Calculated properties

[PET-OMat-S (machine-learned potential)] Ba2MgBi2 (Cmc21): isotropic shear modulus μ (Hill approximation) = 13.49 GPa, E_VRH = 34.26 GPa, Poisson's ratio (Hill) = 0.270, longitudinal sound speed in the polycrystalline material = 2.729 km s⁻¹, transverse elastic wave velocity in the polycrystal = 1.533 km s⁻¹, Debye characteristic temperature from elastic data = 146.7 K
[PET-OMAD-S (machine-learned potential)] hexagonal Pd2Pb3 (P6_3/mmc): isotropic shear modulus μ (Hill approximation) = 16.91 GPa, E_VRH = 47.13 GPa, C11 = 88.21 GPa, C12 = 64.05 GPa, C13 = 65.93 GPa, C33 = 98.59 GPa
[r²SCAN] tetragonal Mg2CuAlS4 (I-42m), constrained to the Mg2CuAlSe4 lattice: isotropic shear modulus μ (Hill approximation) = 21.15 GPa, E_VRH = 52.19 GPa, C11 = 54.22 GPa, C12 = 19.09 GPa, C13 = 21.36 GPa
[MACE-MPA-0 (machine-learned potential)] tetragonal Pb4CdSe5 (I4/mmm): isotropic shear modulus μ (Hill approximation) = 20.71 GPa, E_VRH = 52.99 GPa, C11 = 65.22 GPa, C12 = 35.35 GPa, C13 = 16.78 GPa, C33 = 91.85 GPa
[SevenNet-0 (machine-learned potential)] orthorhombic MnFe5Co6 (Cmmm) (remark: doubtful: it relaxed to a cell whose proportions differ from the given one's by over 8%): isotropic shear modulus μ (Hill approximation) = 52.94 GPa, E_VRH = 137.3 GPa, Poisson's ratio (Hill) = 0.296, longitudinal sound speed in the polycrystalline material = 4.583 km s⁻¹, transverse elastic wave velocity in the polycrystal = 2.466 km s⁻¹, Debye characteristic temperature from elastic data = 369.3 K
[MACE-MPA-0 (machine-learned potential)] rhombohedral Sc4PtNi2Sn (R-3m): isotropic shear modulus μ (Hill approximation) = 19.85 GPa, E_VRH = 55.58 GPa, C11 = 132.8 GPa, C12 = 87.78 GPa, C13 = 65.98 GPa, C33 = 129.9 GPa
[GGA-PBEsol] CsSnPBr6 (P312): isotropic shear modulus μ (Hill approximation) = 2.33 GPa, E_VRH = 6.57 GPa, C11 = 18.79 GPa, C12 = 15.66 GPa, C13 = 9.25 GPa
[GGA-PBEsol] orthorhombic Hg2ZnO3 (Cmc2_1): isotropic shear modulus μ (Hill approximation) = 11.59 GPa, E_VRH = 33.55 GPa, Poisson's ratio (Hill) = 0.448, longitudinal sound speed in the polycrystalline material = 3.631 km s⁻¹
[MACE-MPA-0 (machine-learned potential)] tetragonal ordered Hf0.5Zr0.5Pd6In (I4/mmm): isotropic shear modulus μ (Hill approximation) = 66.28 GPa, E_VRH = 174.0 GPa, C11 = 259.9 GPa, C12 = 86.76 GPa, C13 = 119.8 GPa, C33 = 222.7 GPa
[PET-OMat-S (machine-learned potential)] hexagonal Rh3Co (P6_3/mmc): isotropic shear modulus μ (Hill approximation) = 95.43 GPa, E_VRH = 249.5 GPa, C11 = 355.3 GPa, C12 = 138.9 GPa, C13 = 142.4 GPa, C33 = 385.1 GPa
[MACE-MPA-0 (machine-learned potential)] Zr4CrCN4 (Imm2): isotropic shear modulus μ (Hill approximation) = 129.5 GPa, E_VRH = 327.0 GPa, Poisson's ratio (Hill) = 0.262, longitudinal sound speed in the polycrystalline material = 7.647 km s⁻¹, transverse elastic wave velocity in the polycrystal = 4.341 km s⁻¹, Debye characteristic temperature from elastic data = 632.7 K
[MACE-MPA-0 (machine-learned potential)] Nb5Mn4Cu (P4/mmm): isotropic shear modulus μ (Hill approximation) = 56.73 GPa, E_VRH = 154.7 GPa, C11 = 305.1 GPa, C12 = 151.1 GPa, C13 = 153.8 GPa, C33 = 205.9 GPa